First-principles data

According to harmonic transition-state theory on rev-vdW-DF2, the dissociation of Mo(NH₃)F₄* into MoF₄* and NH₃* on Mo/N-terminated β-Mo₂N(001) (remark: this method missed its lab check on barriers; the program warned about an electronic state; the barrier may be too low, as DFT didn't follow the whole path) has a log10 of the backward rate constant in s⁻¹ (300 °C, per site at unit coverages) of 3.1.
At the harmonic transition-state theory on RPBE//rev-vdW-DF2 level, SiH₃CH₃(ads) → CH₃(ads) + SiH₃(ads) on mixed-terminated (Ni/Si) NiSi(111) shows a log10 of the backward rate constant in s⁻¹ (300 °C, per site at unit coverages) of -11.0 and a log10 of the reaction probability per collision from the gas (300 °C) of -17.9.
According to harmonic transition-state theory on RPBE//rev-vdW-DF2, SiCl₄(a) → SiCl₃(a) + Cl(a) on the Si-terminated (111) face of TiSi₂, Strukturbericht C54 has a log10 of the backward rate constant in s⁻¹ (300 °C, per site at unit coverages) of 2.3 and a log10 of the reaction probability per collision from the gas (300 °C) of -13.5.
According to harmonic transition-state theory on rev-vdW-DF2, the reaction C2* → 2 C* on Mo(110) precovered with 10.7 O per nm² (cell cross-section 1.12 nm^2) (remark: this method missed its lab check on clean surfaces' barriers; the layer has a lower arrangement that the search missed; the layer rearranges into a higher form than its reference, and a lower one may exist) has a log10 of the backward rate constant in s⁻¹ (300 °C, per site at unit coverages) of -6.9.
At the harmonic transition-state theory on rev-vdW-DF2 level, the elementary step Al(CH₃)₂Cl₂* → Al(CH₃)₂Cl* + Cl* at the Al/Co-terminated (110) surface of CoAl (remark: this method missed its lab check on barriers) shows a log10 of the backward rate constant in s⁻¹ (300 °C, per site at unit coverages) of 11.7.
At the harmonic transition-state theory on rev-vdW-DF2 level, acac* + NH₃* → Hacac* + NH₂* on Cu(111) (Hacac: acetylacetone (enol), acac: acetylacetonate) (remark: this method missed its lab check on barriers) shows a log10 of the backward rate constant in s⁻¹ (300 °C, per site at unit coverages) of 10.0.
According to harmonic transition-state theory on RPBE//rev-vdW-DF2, the reaction SiH2SiH2* → 2 SiH2* on Co/Si-terminated CoSi(100) precovered with 12.8 Si per nm² (cell cross-section 1.17 nm^2) has a log10 of the backward rate constant in s⁻¹ (300 °C, per site at unit coverages) of 4.2.
According to harmonic transition-state theory on r²SCAN+rVV10//rev-vdW-DF2, the reaction N(CH3)3* → CH3N(CH2)CH3* + H* on Al-terminated Al3Ta(110) (remark: the same calculation in rev-vdW-DF2 missed its lab check on barriers; a lower minimum than the products' lies just after the saddle) has a log10 of the backward rate constant in s⁻¹ (300 °C, per site at unit coverages) of 3.1.
At the harmonic transition-state theory on RPBE//rev-vdW-DF2 level, the elementary step CH₂C(C)CH* → CH₂CC* + CH* over Ru(0001) in the presence of 3.9 preadsorbed CN species per nm² (cell cross-section 1.02 nm^2) (remark: the layer rearranges into a higher form than its reference, and a lower one may exist) shows a log10 of the backward rate constant in s⁻¹ (300 °C, per site at unit coverages) of 5.8.
According to harmonic transition-state theory on optB88-vdW//rev-vdW-DF2, Si₃H₈(ads) → SiH₃SiH₂SiH₂(ads) + H(ads) on Si-terminated Mo₅Si₃(110) (remark: the same calculation in rev-vdW-DF2 missed its lab check on barriers; a bond is so stretched that an adsorbate may be little more than its pieces; it probably has a faster way to split; no saddle, as the path falls straight to the products; a reactant or product has no intact minimum; further bonds break past the saddle) has a log10 of the backward rate constant in s⁻¹ (300 °C, per site at unit coverages) of 9.7.
According to harmonic transition-state theory on RPBE//rev-vdW-DF2, HCN* → CN* + H* on the Si-terminated tetragonal MoSi₂(112) surface has a log10 of the backward rate constant in s⁻¹ (300 °C, per site at unit coverages) of -1.5 and a log10 of the reaction probability per collision from the gas (300 °C) of -6.3.
At the harmonic transition-state theory on RPBE//rev-vdW-DF2 level, SiCl₄(ads) → SiCl₃(ads) + Cl(ads) on TiSi(210) (Si termination, b < c < a setting) shows a log10 of the backward rate constant in s⁻¹ (300 °C, per site at unit coverages) of -3.0 and a log10 of the reaction probability per collision from the gas (300 °C) of -10.3.
At the harmonic transition-state theory on RPBE//rev-vdW-DF2 level, the surface reaction Al(Me-amd)Cl₂(ads) → Al(Me-amd)Cl(ads) + Cl(ads) on Al₃Sc(111) with Al/Sc termination (Me-amd: N,N'-dimethylacetamidinate) (remark: an earlier saddle may be higher) shows a log10 of the backward rate constant in s⁻¹ (300 °C, per site at unit coverages) of 7.4 and a log10 of the reaction probability per collision from the gas (300 °C) of -7.0.
At the harmonic transition-state theory on optB88-vdW//rev-vdW-DF2 level, the reaction Al(CH₃)₂ClI* + Cu* → Al(CH₃)ClI* + Cu(CH₃)* on Al-terminated θ-CuAl₂(001) (remark: the same calculation in rev-vdW-DF2 missed its lab check on barriers; the path may rise further; a lower minimum than the products' lies just after the saddle; only an estimate, as no saddle converged) shows a log10 of the backward rate constant in s⁻¹ (300 °C, per site at unit coverages) of 6.3.
According to harmonic transition-state theory on RPBE//rev-vdW-DF2, decomposition of adsorbed SiH₂(CH₃)₂ to adsorbed SiH₂CH₃ and adsorbed CH₃ on the Co(0001) surface (remark: the path may rise further; it probably has a faster way to split; only an estimate, as no saddle converged; further bonds break past the saddle) has a log10 of the backward rate constant in s⁻¹ (300 °C, per site at unit coverages) of 4.6 and a log10 of the reaction probability per collision from the gas (300 °C) of -7.1.
According to harmonic transition-state theory on rev-vdW-DF2, *SiH₃SiH → *SiH₃ + *SiH on the Si-terminated (110) facet of Mo₃Si (remark: this method missed its lab check on barriers) has a log10 of the backward rate constant in s⁻¹ (300 °C, per site at unit coverages) of 7.6.
According to harmonic transition-state theory on rev-vdW-DF2, the reaction NH₃* + O* → NH₂* + OH* on Si-terminated TaSi₂(101̄2) (remark: this method missed its lab check on barriers; the barrier may be too low, as DFT didn't follow the whole path) has a log10 of the backward rate constant in s⁻¹ (300 °C, per site at unit coverages) of 7.0.
At the harmonic transition-state theory on RPBE//rev-vdW-DF2 level, the reaction SiH3I* → SiH2I* + H* on Si/Ti-terminated Ti5Si3(0001) (remark: its magnetic state may differ from rev-vdW-DF2's; the program warned about an electronic state; the barrier may be too low, as DFT didn't follow the whole path; it probably has a faster way to split) shows a log10 of the backward rate constant in s⁻¹ (300 °C, per site at unit coverages) of 1.4 and a log10 of the reaction probability per collision from the gas (300 °C) of 0.0.
At the harmonic transition-state theory on optB88-vdW//rev-vdW-DF2 level, the reaction Al(N(CH3)2)* + H* → Al* + HN(CH3)2* on Al-terminated Al3Ti(110) (remark: the same calculation in rev-vdW-DF2 missed its lab check on barriers; the saddle is only one stage's, and another may be higher; DFT didn't follow the whole path) shows a log10 of the backward rate constant in s⁻¹ (300 °C, per site at unit coverages) of 3.7.
At the harmonic transition-state theory on rev-vdW-DF2 level, the surface reaction CH₂CC(ads) → CHCC(ads) + H(ads) on ScSi(010) with mixed Sc/Si termination (c < a < b) (remark: this method missed its lab check on barriers; the program warned about an electronic state) shows a log10 of the backward rate constant in s⁻¹ (300 °C, per site at unit coverages) of 4.1.
At the harmonic transition-state theory on RPBE//rev-vdW-DF2 level, the elementary step CNH* → NH* + C* over Rh(111) in the presence of 4.0 preadsorbed C* per nm² (cell cross-section 1.01 nm^2) (remark: the layer rearranges into a higher form than its reference, and a lower one may exist; the barrier may be too high, as the path starts above the reactants' lowest state) shows a log10 of the backward rate constant in s⁻¹ (300 °C, per site at unit coverages) of -0.6.
At the harmonic transition-state theory on rev-vdW-DF2 level, SiC(CH₃)(NCH₃)₂* decomposition to Me-amd* and Si* over Ir(111) (Me-amd: N,N'-dimethylacetamidinate) (remark: this method missed its lab check on barriers; no saddle was found on the path) shows a log10 of the backward rate constant in s⁻¹ (300 °C, per site at unit coverages) of -11.9.
At the harmonic transition-state theory on RPBE//rev-vdW-DF2 level, amidinate ligand loss Al(Me-amd)(CH₃)₂* → Al(CH₃)₂* + Me-amd* on mixed Al/Rh-terminated RhAl(110) (Me-amd: N,N'-dimethylacetamidinate) (remark: only an estimate, as no saddle converged) shows a log10 of the backward rate constant in s⁻¹ (300 °C, per site at unit coverages) of 8.9 and a log10 of the reaction probability per collision from the gas (300 °C) of -12.4.
At the harmonic transition-state theory on RPBE//rev-vdW-DF2 level, the reaction HCN* → CH* + N* on Si-terminated NbSi2(10-12) (remark: the surface itself rearranges; the barrier may be far too high, as the path may not begin at the reactant's lowest pose) shows a log10 of the backward rate constant in s⁻¹ (300 °C, per site at unit coverages) of -0.8.